Simulation summary

formula; case; functional; remark; E(separated products) − E(separated reactants) [eV]
Si DB backed by three Si atoms near the Si(001)/Al2O3 interface; 0.9 Å into the Si from interface 1, the upper (001) face of Si against Al2O3, total charge 0, reaction: Si• + HF → Si-F + H; HISS; "one path at one site in one model; not checked against measurements"; 0.54
a Si dangling bond (backed by two O and one Si) near the interface of SiO2 on Si(111); 1.4 Å into the amorphous SiO2 from interface 1, total charge 0, reaction: Si• + HCl → Si-Cl + H; LC-ωPBE; "one path at one site in one model; an end point may not be fully relaxed; not checked against measurements"; -0.10
Si dangling bond with two Si and one O back bonds near the interface of Si(001) with an Al2O3/SiO2 stack; 0.5 Å into the Si from interface 1, the upper (001) face of Si against SiO2, total charge 0, reaction: Si• + H2 → Si-H + H; DFT-r2SCAN; "one path at one site in one model; the same calculation in HSE06 missed its lab check"; 1.02
threefold-coordinated Si atom (two Si neighbors, one Ge neighbor, one dangling bond) near the interface of nitrided SiO2 on Si0.75Ge0.25(110) strained to the in-plane lattice constant of Si; 0.6 Å into the Si0.75Ge0.25 from interface 1, total charge 0, reaction: Si• + H2 → Si-H + H; DFT-r2SCAN; "one path at one site in one model; the same calculation in HSE06 missed its lab check"; 1.23
a Si dangling bond (backed by two Ge and one Si) near the interface of HfO2/SiO2 on Si0.75Ge0.25(001) strained to Si; 0.6 Å into the Si0.75Ge0.25 from interface 4, the lower (001) face of Si0.75Ge0.25 against SiO2, total charge 0, reaction: Si• + HCl → Si-Cl + H; RPBE; "one path at one site in one model; not checked against measurements"; 2.09
Si DB backed by three Si atoms near the Si(001)/HfSiO4 interface; 0.5 Å into the Si from interface 2, the lower (001) face of Si against HfSiO4, total charge 0, reaction: Si• + H2 → Si-H + H; DFT-r2SCAN; "one path at one site in one model; an end point may not be fully relaxed; the same calculation in HSE06 missed its lab check"; 1.20
unsaturated bond on a Ga atom bonded to three N atoms, close to the interface of HfO2 on GaN(0001); 0.7 Å into the GaN from interface 1, the Ga face, (0001), of GaN against HfO2, total charge 0, reaction: Ga• + H2 → Ga-H + H; HISS; "one path at one site in one model; not checked against measurements"; 0.94
Ge•(O₂Ge) dangling bond near the Ge(001)/GeO2 boundary in interface model 2; 1.1 Å into the amorphous GeO2 from interface 1, total charge 0, reaction: Ge• + HCl → Ge-Cl + H; RPBE; "one path at one site in one model; may include a change elsewhere in the stack; not checked against measurements"; 2.02
a Ga dangling bond (backed by three As) near the interface of Al2O3 on In0.5Ga0.5As(110); 1.2 Å into the In0.5Ga0.5As from interface 1, the upper (110) face of In0.5Ga0.5As against Al2O3, total charge 0, reaction: Ga• + H2 → Ga-H + H; HISS; "one path at one site in one model; not checked against measurements"; 1.47
Si₂Ge-back-bonded Ge dangling bond near the interface of SiO2 with strain-free Si0.5Ge0.5(001); 1.4 Å into the Si0.5Ge0.5 from interface 1, total charge 0, reaction: Ge• + HF → Ge-F + H; HISS; "one path at one site in one model; not checked against measurements"; 1.33
Si(001)/Si2N2O system; Si dangling bond (backed by three Si, a centre of the Pb family) near the interface, 0.8 Å into the Si from interface 1, total charge 0, reaction: Si• + HF → Si-F + H; HISS; "one path at one site in one model; an end point may not be fully relaxed; not checked against measurements"; 0.47
Ge DB backed by three Ge atoms near the Ge(001)/SiO2 interface; 0.7 Å into the Ge from interface 1, total charge 0, reaction: Ge• + HCl → Ge-Cl + H; RPBE; "one path at one site in one model; an end point may not be fully relaxed; not checked against measurements"; 2.22